DFT results

Crystal & System & Method & Mean strain-clamped static permittivity, electronic plus ionic & Static dielectric constant along the long a axis at fixed strain & κ along b (static, fixed strain) & Clamped static relative permittivity along the polar axis c \\
\hline
lead-doped Hf0.5Zr0.5O2 in the polar Pca2_1 phase, Pb on 3.12% of cation sites with compensating V_O on 1.56% of O sites & stress-free, one quasi-random Zr16Hf15PbO63 cell & r2SCAN+rVV10 & 23.5 & 20.8 & 24.6 & 25.1 \\